[ωB97X] TiSnPtS6 in P3m1, No. 156, +1.6% biaxial strain in the (0001) plane, other dimensions held: computed smallest valence-to-conduction band gap at the same k-point = 5.399 eV
[r2SCAN] Te2Se in P6_3mc, No. 186, started as P63mc: computed smallest valence-to-conduction band gap at the same k-point = 0.658 eV
[HISS] C2Cl4N3As in Cmcm: computed smallest valence-to-conduction band gap at the same k-point = 4.822 eV
[r2SCAN+D3(BJ)] C14H6Mn2O6 in P-1, No. 2, at 3 GPa: computed smallest valence-to-conduction band gap at the same k-point = 2.763 eV
[r2SCAN] La2STeH2 in P-3m1, No. 164, +3% uniaxial strain along [1-100]: computed smallest valence-to-conduction band gap at the same k-point = 2.067 eV
[DD-r2SCANH] BaMg2Si2O7 in C2/c, No. 15, +2% uniaxial strain along [100]: computed smallest valence-to-conduction band gap at the same k-point = 8.637 eV
[rVV10] C6H2Br4 in P2_1/c, No. 14: computed smallest valence-to-conduction band gap at the same k-point = 3.340 eV
[HSE12] Zn3SSe2 in P3m1, No. 156: computed smallest valence-to-conduction band gap at the same k-point = 2.908 eV